gaseous Te(tBu)Cl, name: (tert-butyl)chlorotellurium
functional: binary-encounter-Bethe (BEB) theory on Hartree-Fock orbitals with an ωB97M-V threshold
remark: not checked against measurements
rate coefficient for ionization by electron impact (Maxwell–Boltzmann distribution, k_BT_e = 2 eV): 8.5e-16 m³/s
rate coefficient for ionization by electron impact (Maxwell–Boltzmann distribution, k_BT_e = 3 eV): 5.4e-15 m³/s
rate coefficient for ionization by electron impact (Maxwell–Boltzmann distribution, k_BT_e = 5 eV): 3e-14 m³/s
rate coefficient for ionization by electron impact (Maxwell–Boltzmann distribution, k_BT_e = 10 eV): 1.4e-13 m³/s

gaseous GeFCl2, name: dichlorofluorogermyl radical
functional: binary-encounter-Bethe (BEB) theory on G0W0 levels//ωB97X-D3(BJ)
remark: not checked against measurements
rate coefficient for ionization by electron impact (Maxwell–Boltzmann distribution, k_BT_e = 2 eV): 1.5e-16 m³/s
rate coefficient for ionization by electron impact (Maxwell–Boltzmann distribution, k_BT_e = 3 eV): 1.6e-15 m³/s
rate coefficient for ionization by electron impact (Maxwell–Boltzmann distribution, k_BT_e = 5 eV): 1.2e-14 m³/s
rate coefficient for ionization by electron impact (Maxwell–Boltzmann distribution, k_BT_e = 10 eV): 6.9e-14 m³/s

gaseous Cu(acac)(py), name: (acetylacetonato)(pyridine)copper
functional: binary-encounter-Bethe (BEB) theory on G0W0 levels//ωB97X-D3(BJ)
remark: not checked against measurements
rate coefficient for ionization by electron impact (Maxwell–Boltzmann distribution, k_BT_e = 2 eV): 1.4e-15 m³/s
rate coefficient for ionization by electron impact (Maxwell–Boltzmann distribution, k_BT_e = 3 eV): 8.6e-15 m³/s
rate coefficient for ionization by electron impact (Maxwell–Boltzmann distribution, k_BT_e = 5 eV): 4.8e-14 m³/s
rate coefficient for ionization by electron impact (Maxwell–Boltzmann distribution, k_BT_e = 10 eV): 2.3e-13 m³/s

gaseous EtSH, name: ethanethiol
functional: binary-encounter-Bethe (BEB) theory on G0W0 levels//ωB97X-D3(BJ)
remark: not checked against measurements
rate coefficient for ionization by electron impact (Maxwell–Boltzmann distribution, k_BT_e = 2 eV): 3.1e-16 m³/s
rate coefficient for ionization by electron impact (Maxwell–Boltzmann distribution, k_BT_e = 3 eV): 2.4e-15 m³/s
rate coefficient for ionization by electron impact (Maxwell–Boltzmann distribution, k_BT_e = 5 eV): 1.5e-14 m³/s
rate coefficient for ionization by electron impact (Maxwell–Boltzmann distribution, k_BT_e = 10 eV): 7.5e-14 m³/s

gaseous SnFCl2, name: dichlorofluorotin
functional: binary-encounter-Bethe (BEB) theory on G0W0 levels//ωB97X-D3(BJ)
remark: not checked against measurements
rate coefficient for ionization by electron impact (Maxwell–Boltzmann distribution, k_BT_e = 2 eV): 1.8e-16 m³/s
rate coefficient for ionization by electron impact (Maxwell–Boltzmann distribution, k_BT_e = 3 eV): 1.8e-15 m³/s
rate coefficient for ionization by electron impact (Maxwell–Boltzmann distribution, k_BT_e = 5 eV): 1.4e-14 m³/s
rate coefficient for ionization by electron impact (Maxwell–Boltzmann distribution, k_BT_e = 10 eV): 7.5e-14 m³/s

gaseous W(C6H6)2, name: bis(benzene)tungsten
functional: binary-encounter-Bethe (BEB) theory on Hartree-Fock orbitals with an ωB97M-V threshold
remark: not checked against measurements
rate coefficient for ionization by electron impact (Maxwell–Boltzmann distribution, k_BT_e = 2 eV): 6.9e-15 m³/s
rate coefficient for ionization by electron impact (Maxwell–Boltzmann distribution, k_BT_e = 3 eV): 2.6e-14 m³/s
rate coefficient for ionization by electron impact (Maxwell–Boltzmann distribution, k_BT_e = 5 eV): 9.3e-14 m³/s
rate coefficient for ionization by electron impact (Maxwell–Boltzmann distribution, k_BT_e = 10 eV): 3.2e-13 m³/s

gaseous SiMe2F, name: fluorodimethylsilicon
functional: binary-encounter-Bethe (BEB) theory on G0W0 levels//ωB97X-D3(BJ)
remark: not checked against measurements
rate coefficient for ionization by electron impact (Maxwell–Boltzmann distribution, k_BT_e = 2 eV): 3e-16 m³/s
rate coefficient for ionization by electron impact (Maxwell–Boltzmann distribution, k_BT_e = 3 eV): 2.1e-15 m³/s
rate coefficient for ionization by electron impact (Maxwell–Boltzmann distribution, k_BT_e = 5 eV): 1.3e-14 m³/s
rate coefficient for ionization by electron impact (Maxwell–Boltzmann distribution, k_BT_e = 10 eV): 6.9e-14 m³/s

gaseous Te(NH2)(NHtBu), name: amido(tert-butylamido)tellurium
functional: binary-encounter-Bethe (BEB) theory on G0W0 levels//ωB97X-D3(BJ)
remark: not checked against measurements
rate coefficient for ionization by electron impact (Maxwell–Boltzmann distribution, k_BT_e = 2 eV): 1.2e-15 m³/s
rate coefficient for ionization by electron impact (Maxwell–Boltzmann distribution, k_BT_e = 3 eV): 7.1e-15 m³/s
rate coefficient for ionization by electron impact (Maxwell–Boltzmann distribution, k_BT_e = 5 eV): 3.8e-14 m³/s
rate coefficient for ionization by electron impact (Maxwell–Boltzmann distribution, k_BT_e = 10 eV): 1.8e-13 m³/s

gaseous MoHF2, name: difluorohydridomolybdenum
functional: binary-encounter-Bethe (BEB) theory on Hartree-Fock orbitals with an ωB97M-V threshold
remark: not checked against measurements
rate coefficient for ionization by electron impact (Maxwell–Boltzmann distribution, k_BT_e = 2 eV): 1e-16 m³/s

gaseous SiH3(NEt2), name: (diethylamino)silane
functional: binary-encounter-Bethe (BEB) theory on G0W0 levels//ωB97X-D3(BJ)
remark: not checked against measurements
rate coefficient for ionization by electron impact (Maxwell–Boltzmann distribution, k_BT_e = 2 eV): 4.3e-16 m³/s
rate coefficient for ionization by electron impact (Maxwell–Boltzmann distribution, k_BT_e = 3 eV): 3.5e-15 m³/s
rate coefficient for ionization by electron impact (Maxwell–Boltzmann distribution, k_BT_e = 5 eV): 2.4e-14 m³/s
rate coefficient for ionization by electron impact (Maxwell–Boltzmann distribution, k_BT_e = 10 eV): 1.3e-13 m³/s

gaseous AsOF, name: fluorooxoarsenic
functional: binary-encounter-Bethe (BEB) theory on G0W0 levels//ωB97X-D3(BJ)
remark: not checked against measurements
rate coefficient for ionization by electron impact (Maxwell–Boltzmann distribution, k_BT_e = 2 eV): 5.7e-17 m³/s
rate coefficient for ionization by electron impact (Maxwell–Boltzmann distribution, k_BT_e = 3 eV): 6.4e-16 m³/s
rate coefficient for ionization by electron impact (Maxwell–Boltzmann distribution, k_BT_e = 5 eV): 5.3e-15 m³/s
rate coefficient for ionization by electron impact (Maxwell–Boltzmann distribution, k_BT_e = 10 eV): 3.3e-14 m³/s

gaseous InMe(iPr), name: isopropyl(methyl)indium
functional: binary-encounter-Bethe (BEB) theory on G0W0 levels//ωB97X-D3(BJ)
remark: not checked against measurements
rate coefficient for ionization by electron impact (Maxwell–Boltzmann distribution, k_BT_e = 2 eV): 1.1e-15 m³/s
rate coefficient for ionization by electron impact (Maxwell–Boltzmann distribution, k_BT_e = 3 eV): 5.9e-15 m³/s
rate coefficient for ionization by electron impact (Maxwell–Boltzmann distribution, k_BT_e = 5 eV): 3e-14 m³/s
rate coefficient for ionization by electron impact (Maxwell–Boltzmann distribution, k_BT_e = 10 eV): 1.4e-13 m³/s

gaseous SnCl3(hfac), name: trichloro(hexafluoroacetylacetonato)tin
functional: binary-encounter-Bethe (BEB) theory on Hartree-Fock orbitals with an ωB97M-V threshold
remark: not checked against measurements
rate coefficient for ionization by electron impact (Maxwell–Boltzmann distribution, k_BT_e = 2 eV): 2.1e-16 m³/s
rate coefficient for ionization by electron impact (Maxwell–Boltzmann distribution, k_BT_e = 3 eV): 2.4e-15 m³/s
rate coefficient for ionization by electron impact (Maxwell–Boltzmann distribution, k_BT_e = 5 eV): 2e-14 m³/s
rate coefficient for ionization by electron impact (Maxwell–Boltzmann distribution, k_BT_e = 10 eV): 1.3e-13 m³/s

gaseous RuEt(CO)2, name: dicarbonyl(ethyl)ruthenium
functional: binary-encounter-Bethe (BEB) theory on G0W0 levels//ωB97X-D3(BJ)
remark: not checked against measurements
rate coefficient for ionization by electron impact (Maxwell–Boltzmann distribution, k_BT_e = 2 eV): 8.1e-16 m³/s
rate coefficient for ionization by electron impact (Maxwell–Boltzmann distribution, k_BT_e = 3 eV): 5.2e-15 m³/s
rate coefficient for ionization by electron impact (Maxwell–Boltzmann distribution, k_BT_e = 5 eV): 2.9e-14 m³/s
rate coefficient for ionization by electron impact (Maxwell–Boltzmann distribution, k_BT_e = 10 eV): 1.3e-13 m³/s

gaseous Fe(CO)(NO), name: carbonyl(nitrosyl)iron
functional: binary-encounter-Bethe (BEB) theory on Hartree-Fock orbitals with an ωB97M-V threshold
remark: not checked against measurements; its ionization threshold is unsure; spin-contaminated
rate coefficient for ionization by electron impact (Maxwell–Boltzmann distribution, k_BT_e = 2 eV): 3.5e-16 m³/s
rate coefficient for ionization by electron impact (Maxwell–Boltzmann distribution, k_BT_e = 3 eV): 2e-15 m³/s
rate coefficient for ionization by electron impact (Maxwell–Boltzmann distribution, k_BT_e = 5 eV): 1.1e-14 m³/s

gaseous WMe5, name: pentamethyltungsten
functional: binary-encounter-Bethe (BEB) theory on G0W0 levels//ωB97X-D3(BJ)
remark: not checked against measurements
rate coefficient for ionization by electron impact (Maxwell–Boltzmann distribution, k_BT_e = 2 eV): 1.1e-15 m³/s
rate coefficient for ionization by electron impact (Maxwell–Boltzmann distribution, k_BT_e = 3 eV): 7.1e-15 m³/s
rate coefficient for ionization by electron impact (Maxwell–Boltzmann distribution, k_BT_e = 5 eV): 4e-14 m³/s
rate coefficient for ionization by electron impact (Maxwell–Boltzmann distribution, k_BT_e = 10 eV): 1.9e-13 m³/s

gaseous InEt3, name: triethylindium
functional: binary-encounter-Bethe (BEB) theory on G0W0 levels//ωB97X-D3(BJ)
remark: not checked against measurements
rate coefficient for ionization by electron impact (Maxwell–Boltzmann distribution, k_BT_e = 2 eV): 7.9e-16 m³/s
rate coefficient for ionization by electron impact (Maxwell–Boltzmann distribution, k_BT_e = 3 eV): 5.7e-15 m³/s
rate coefficient for ionization by electron impact (Maxwell–Boltzmann distribution, k_BT_e = 5 eV): 3.4e-14 m³/s
rate coefficient for ionization by electron impact (Maxwell–Boltzmann distribution, k_BT_e = 10 eV): 1.7e-13 m³/s

gaseous InCpMe2, name: (cyclopentadienyl)dimethylindium
functional: binary-encounter-Bethe (BEB) theory on G0W0 levels//ωB97X-D3(BJ)
remark: not checked against measurements
rate coefficient for ionization by electron impact (Maxwell–Boltzmann distribution, k_BT_e = 2 eV): 1.1e-15 m³/s
rate coefficient for ionization by electron impact (Maxwell–Boltzmann distribution, k_BT_e = 3 eV): 7.1e-15 m³/s
rate coefficient for ionization by electron impact (Maxwell–Boltzmann distribution, k_BT_e = 5 eV): 3.9e-14 m³/s
rate coefficient for ionization by electron impact (Maxwell–Boltzmann distribution, k_BT_e = 10 eV): 1.8e-13 m³/s

gaseous Zn(nPr), name: propylzinc
functional: binary-encounter-Bethe (BEB) theory on G0W0 levels//ωB97X-D3(BJ)
remark: not checked against measurements
rate coefficient for ionization by electron impact (Maxwell–Boltzmann distribution, k_BT_e = 2 eV): 7.4e-16 m³/s
rate coefficient for ionization by electron impact (Maxwell–Boltzmann distribution, k_BT_e = 3 eV): 4.1e-15 m³/s
rate coefficient for ionization by electron impact (Maxwell–Boltzmann distribution, k_BT_e = 5 eV): 2.1e-14 m³/s
rate coefficient for ionization by electron impact (Maxwell–Boltzmann distribution, k_BT_e = 10 eV): 9.4e-14 m³/s

gaseous Ge(OEt)2, name: diethoxogermanium
functional: binary-encounter-Bethe (BEB) theory on G0W0 levels//ωB97X-D3(BJ)
remark: not checked against measurements
rate coefficient for ionization by electron impact (Maxwell–Boltzmann distribution, k_BT_e = 2 eV): 3.9e-16 m³/s
rate coefficient for ionization by electron impact (Maxwell–Boltzmann distribution, k_BT_e = 3 eV): 3.4e-15 m³/s
rate coefficient for ionization by electron impact (Maxwell–Boltzmann distribution, k_BT_e = 5 eV): 2.3e-14 m³/s
rate coefficient for ionization by electron impact (Maxwell–Boltzmann distribution, k_BT_e = 10 eV): 1.3e-13 m³/s

gaseous Ru(allyl)Br(CO)3, name: (allyl)bromotricarbonylruthenium
functional: binary-encounter-Bethe (BEB) theory on G0W0 levels//ωB97X-D3(BJ)
remark: not checked against measurements
rate coefficient for ionization by electron impact (Maxwell–Boltzmann distribution, k_BT_e = 2 eV): 1e-15 m³/s
rate coefficient for ionization by electron impact (Maxwell–Boltzmann distribution, k_BT_e = 3 eV): 7e-15 m³/s
rate coefficient for ionization by electron impact (Maxwell–Boltzmann distribution, k_BT_e = 5 eV): 4e-14 m³/s
rate coefficient for ionization by electron impact (Maxwell–Boltzmann distribution, k_BT_e = 10 eV): 1.9e-13 m³/s

gaseous LaMe2, name: dimethyllanthanum
functional: binary-encounter-Bethe (BEB) theory on G0W0 levels//ωB97X-D3(BJ)
remark: not checked against measurements
rate coefficient for ionization by electron impact (Maxwell–Boltzmann distribution, k_BT_e = 2 eV): 3.5e-15 m³/s
rate coefficient for ionization by electron impact (Maxwell–Boltzmann distribution, k_BT_e = 3 eV): 1.3e-14 m³/s
rate coefficient for ionization by electron impact (Maxwell–Boltzmann distribution, k_BT_e = 5 eV): 4.7e-14 m³/s
rate coefficient for ionization by electron impact (Maxwell–Boltzmann distribution, k_BT_e = 10 eV): 1.6e-13 m³/s

gaseous NFCl2, name: dichlorofluoroamine
functional: binary-encounter-Bethe (BEB) theory on G0W0 levels//ωB97X-D3(BJ)
remark: not checked against measurements
rate coefficient for ionization by electron impact (Maxwell–Boltzmann distribution, k_BT_e = 2 eV): 1.1e-16 m³/s
rate coefficient for ionization by electron impact (Maxwell–Boltzmann distribution, k_BT_e = 3 eV): 1.2e-15 m³/s
rate coefficient for ionization by electron impact (Maxwell–Boltzmann distribution, k_BT_e = 5 eV): 9.2e-15 m³/s
rate coefficient for ionization by electron impact (Maxwell–Boltzmann distribution, k_BT_e = 10 eV): 5.5e-14 m³/s

gaseous CoCp(CO)(OH2), name: aqua(carbonyl)(cyclopentadienyl)cobalt
functional: binary-encounter-Bethe (BEB) theory on G0W0 levels//ωB97X-D3(BJ)
remark: not checked against measurements; a ground state's spin is unsure
rate coefficient for ionization by electron impact (Maxwell–Boltzmann distribution, k_BT_e = 2 eV): 1.2e-15 m³/s
rate coefficient for ionization by electron impact (Maxwell–Boltzmann distribution, k_BT_e = 3 eV): 6.5e-15 m³/s
rate coefficient for ionization by electron impact (Maxwell–Boltzmann distribution, k_BT_e = 5 eV): 3.3e-14 m³/s
rate coefficient for ionization by electron impact (Maxwell–Boltzmann distribution, k_BT_e = 10 eV): 1.5e-13 m³/s

gaseous SnMe(NMe2)2, name: bis(dimethylamido)(methyl)tin
functional: binary-encounter-Bethe (BEB) theory on G0W0 levels//ωB97X-D3(BJ)
remark: not checked against measurements
rate coefficient for ionization by electron impact (Maxwell–Boltzmann distribution, k_BT_e = 2 eV): 1.4e-15 m³/s
rate coefficient for ionization by electron impact (Maxwell–Boltzmann distribution, k_BT_e = 3 eV): 8.1e-15 m³/s
rate coefficient for ionization by electron impact (Maxwell–Boltzmann distribution, k_BT_e = 5 eV): 4.2e-14 m³/s
rate coefficient for ionization by electron impact (Maxwell–Boltzmann distribution, k_BT_e = 10 eV): 2e-13 m³/s

gaseous CrOBr, name: bromooxochromium
functional: binary-encounter-Bethe (BEB) theory on G0W0 levels//ωB97X-D3(BJ)
remark: not checked against measurements
rate coefficient for ionization by electron impact (Maxwell–Boltzmann distribution, k_BT_e = 2 eV): 2.5e-16 m³/s
rate coefficient for ionization by electron impact (Maxwell–Boltzmann distribution, k_BT_e = 3 eV): 2.1e-15 m³/s
rate coefficient for ionization by electron impact (Maxwell–Boltzmann distribution, k_BT_e = 5 eV): 1.3e-14 m³/s
rate coefficient for ionization by electron impact (Maxwell–Boltzmann distribution, k_BT_e = 10 eV): 6.7e-14 m³/s

gaseous Sb(NMe2)2, name: bis(dimethylamido)antimony
functional: binary-encounter-Bethe (BEB) theory on G0W0 levels//ωB97X-D3(BJ)
remark: not checked against measurements
rate coefficient for ionization by electron impact (Maxwell–Boltzmann distribution, k_BT_e = 2 eV): 1.6e-15 m³/s
rate coefficient for ionization by electron impact (Maxwell–Boltzmann distribution, k_BT_e = 3 eV): 8.3e-15 m³/s
rate coefficient for ionization by electron impact (Maxwell–Boltzmann distribution, k_BT_e = 5 eV): 4.1e-14 m³/s
rate coefficient for ionization by electron impact (Maxwell–Boltzmann distribution, k_BT_e = 10 eV): 1.8e-13 m³/s

gaseous IrCp2, name: bis(cyclopentadienyl)iridium
functional: binary-encounter-Bethe (BEB) theory on G0W0 levels//ωB97X-D3(BJ)
remark: not checked against measurements
rate coefficient for ionization by electron impact (Maxwell–Boltzmann distribution, k_BT_e = 2 eV): 4.4e-15 m³/s
rate coefficient for ionization by electron impact (Maxwell–Boltzmann distribution, k_BT_e = 3 eV): 1.8e-14 m³/s
rate coefficient for ionization by electron impact (Maxwell–Boltzmann distribution, k_BT_e = 5 eV): 7.5e-14 m³/s
rate coefficient for ionization by electron impact (Maxwell–Boltzmann distribution, k_BT_e = 10 eV): 2.9e-13 m³/s

gaseous In(NH2)3, name: triamidoindium
functional: binary-encounter-Bethe (BEB) theory on G0W0 levels//ωB97X-D3(BJ)
remark: not checked against measurements
rate coefficient for ionization by electron impact (Maxwell–Boltzmann distribution, k_BT_e = 2 eV): 4.9e-16 m³/s
rate coefficient for ionization by electron impact (Maxwell–Boltzmann distribution, k_BT_e = 3 eV): 3.4e-15 m³/s
rate coefficient for ionization by electron impact (Maxwell–Boltzmann distribution, k_BT_e = 5 eV): 2e-14 m³/s
rate coefficient for ionization by electron impact (Maxwell–Boltzmann distribution, k_BT_e = 10 eV): 9.4e-14 m³/s

gaseous tfac, name: the neutral radical of the trifluoroacetylacetonato ligand
functional: binary-encounter-Bethe (BEB) theory on G0W0 levels//ωB97X-D3(BJ)
remark: not checked against measurements
rate coefficient for ionization by electron impact (Maxwell–Boltzmann distribution, k_BT_e = 2 eV): 1.3e-16 m³/s
rate coefficient for ionization by electron impact (Maxwell–Boltzmann distribution, k_BT_e = 3 eV): 1.4e-15 m³/s
rate coefficient for ionization by electron impact (Maxwell–Boltzmann distribution, k_BT_e = 5 eV): 1.2e-14 m³/s
rate coefficient for ionization by electron impact (Maxwell–Boltzmann distribution, k_BT_e = 10 eV): 7.9e-14 m³/s

gaseous Ru(Me-amd)2(CO)2, name: dicarbonylbis(N,N'-dimethylacetamidinato)ruthenium
functional: binary-encounter-Bethe (BEB) theory on G0W0 levels//ωB97X-D3(BJ)
remark: not checked against measurements
rate coefficient for ionization by electron impact (Maxwell–Boltzmann distribution, k_BT_e = 2 eV): 2.2e-15 m³/s
rate coefficient for ionization by electron impact (Maxwell–Boltzmann distribution, k_BT_e = 3 eV): 1.3e-14 m³/s
rate coefficient for ionization by electron impact (Maxwell–Boltzmann distribution, k_BT_e = 5 eV): 6.9e-14 m³/s
rate coefficient for ionization by electron impact (Maxwell–Boltzmann distribution, k_BT_e = 10 eV): 3.3e-13 m³/s

gaseous Hf(NHtBu)(OMe)3, name: (tert-butylamido)trimethoxohafnium
functional: binary-encounter-Bethe (BEB) theory on Hartree-Fock orbitals with an ωB97M-V threshold
remark: not checked against measurements
rate coefficient for ionization by electron impact (Maxwell–Boltzmann distribution, k_BT_e = 2 eV): 6.3e-16 m³/s
rate coefficient for ionization by electron impact (Maxwell–Boltzmann distribution, k_BT_e = 3 eV): 4.9e-15 m³/s
rate coefficient for ionization by electron impact (Maxwell–Boltzmann distribution, k_BT_e = 5 eV): 3.3e-14 m³/s
rate coefficient for ionization by electron impact (Maxwell–Boltzmann distribution, k_BT_e = 10 eV): 1.8e-13 m³/s